Task: estimate the r2SCAN+rVV10 result for the reaction P=O + H2 → P(H)-OH of one molecule with one P=O bond in borophosphosilicate glass with three B and two P to 14 Si (modelled as Si28B6P4O75) (at one 1.46 Å bond picked for a low transition state, with the attacked P bonded to O at 1.46, O at 1.55, O at 1.57 and O at 1.57 Å, and the double bond's O to 1 P, at the transition state) (remark: the glass is a bond-switching model; the highest of 2 saddles; a higher saddle may lie on the way).
Answer: P–O distance for the attacked P and the double-bonded O 1.59 Å, P–H distance (attacked atom to the molecule's attacking atom) 1.60 Å, attacking hydrogen–transferred hydrogen separation 1.96 Å and d(O–H) between the double bond's O and the transferred H 0.98 Å